First-principles data

Crystal  Symmetry  Case  Functional  Remark  Result
2H-WSe2  P63/mmc  vacancy of Se next to a vacancy of W, 2H polytype, at the measured lattice, charge 0, atom: W with 5 Se at 2.41 to 2.59 Å and 1 W at 2.90 Å, 2.4 Å from the defect  PBEsol ΔSCF on r2SCAN geometries  such values missed their lab check, which had only other elements  W 4f core-electron binding energy shift (ΔCEBE) relative to the pristine lattice 0.00 eV
2H-WS2  P63/mmc  C on S's site next to N on S's site, 2H polytype, at the measured lattice, charge -1, atom: W with 1 C at 2.03 Å, 1 N at 2.04 Å and 4 S at 2.38 to 2.39 Å, 2.0 Å from the defect  HSE06 ΔSCF on r2SCAN geometries  such values missed their lab check, which had only other elements  W 4f core-electron binding energy shift (ΔCEBE) relative to the pristine lattice -0.61 eV
InGaZnO4  P2/m, #10  pair made of magnesium substituting for zinc and tungsten substituting for indium, Ga and Zn ordered in rows, charge +3, on the In site with 6 O at 2.15 to 2.21 Å, atom: W with 6 O at 1.87 to 2.05 Å, part of the defect  r2SCAN ΔSCF  such values missed their lab check, which had only other elements; less sure, as charge may have moved towards the hole  W 4f core-level binding energy shift relative to substitutional W on the Ga site in charge state +3 -0.35 eV; final-state contribution to the W 4f core-level shift relative to W on the Ga site in charge state +3 -0.17 eV
W(001)/o-Hf0.5Zr0.5O2/W(001) heterostructure with excess O at an areal density of 6.0 nm⁻²  -  W atom (bonded to 1 O at 2.09 Å and 10 W at 2.73 to 3.23 Å; bonded to the added O; 3.1 Å into the electrode from the electrode's outer plane that the polarization points towards) at interstitial O (3.0 Å into the electrode from the electrode's outer plane that the polarization points towards) in a stack  r2SCAN ΔSCF  atoms' shifts narrowly missed their lab check; one small model of the interface; the stack has a lower, rebuilt form  W 4f chemical shift relative to the same atom in the absence of the defect 0.31 eV
a-HfO2 on monolayer WSe2  -  W atom (bonded to 5 Se at 2.49 to 2.54 Å and 1 W at 3.09 Å; 2.5 Å from the defect's centre; 3.1 Å into the monolayer WSe2 from the interface) at a Se vacancy (charge -1; spin moment 1 μB; 1.6 Å into the monolayer WSe2 from the interface) in a stack  PBEsol ΔSCF on HSE06+D3(BJ) geometries  atoms' shifts narrowly missed their lab check; one small model of the interface; the mean of any spin-split line  W 4f chemical shift relative to the same atom in the absence of the defect -0.66 eV
metal-insulator-metal stack (amorphous Al2O3, W(110) electrodes, O excess of 6.2 atoms/nm²)  -  W atom (bonded to 1 O at 2.04 Å and 10 W at 2.62 to 3.27 Å; bonded to the added O; 2.2 Å into the electrode from the electrode's outer plane) at interstitial O (3.3 Å into the electrode from the electrode's outer plane) in a stack  r2SCAN ΔSCF  atoms' shifts narrowly missed their lab check; one small model of the interface; the stack has a lower, rebuilt form  W 4f chemical shift relative to the same atom in the absence of the defect 0.19 eV
4H-SiC  P63mc  interstitial W, 4H polytype, charge +2, atom: W with 6 C at 2.09 to 2.42 Å and 6 Si at 2.24 to 2.66 Å, part of the defect  HSE06 ΔSCF on r2SCAN geometries  such values missed their lab check, which had only other elements  W 4f XPS chemical shift vs. interstitial W (q = 0) 2.39 eV
ordered Hf0.5Zr0.5O2  Pc, #7  pair made of tungsten substituting for hafnium and a missing zirconium atom, polar orthorhombic phase, Hf and Zr in alternate (001) planes, charge -2, atom: W with 7 O at 1.78 to 2.58 Å, part of the defect  HSE06 ΔSCF on r2SCAN geometries  such values missed their lab check, which had only other elements  W 4f core-level binding energy shift relative to substitutional W on the Hf site in charge state +2 -0.79 eV
W(110)–monoclinic HfO2(010)–W(110) junction with O added at an areal density of 5.6 nm⁻²  -  W atom (bonded to 1 O at 2.17 Å and 10 W at 2.68 to 3.21 Å; bonded to the added O; 4.4 Å into the electrode from the electrode's outer plane) at interstitial O (3.5 Å into the electrode from the electrode's outer plane) in a stack  LAK ΔSCF on r2SCAN geometries  atoms' shifts narrowly missed their lab check; one small model of the interface  W 4f chemical shift relative to the same atom in the absence of the defect 0.30 eV